r2SCAN+rVV10 run on ordered Hg0.25Cd0.75Te [I-42m] finished: E_f = -0.4 eV atom⁻¹
r2SCAN+rVV10 run on ordered Sc1.5In0.5N [P63/mmc] finished: E_f = -1.7 eV atom⁻¹
r2SCAN+rVV10 run on SnCuLa3Se7 [P63] finished: E_f = -1.7 eV atom⁻¹
DFT-r2SCAN run on Ni2WC8N8 [I4/mcm] finished: E_f = 0.3 eV atom⁻¹
DFT-r2SCAN run on BeMgSiC2 [P3m1] finished: E_f = -0.1 eV atom⁻¹
r2SCAN+rVV10 run on SrLiSb [Pnma] finished: E_f = -1.1 eV atom⁻¹
r2SCAN+U run on V4GaMg3P16O48 [P2] finished: E_f = -2.5 eV atom⁻¹
DFT-r2SCAN run on TiWO5 [Cc] finished: E_f = -2.6 eV atom⁻¹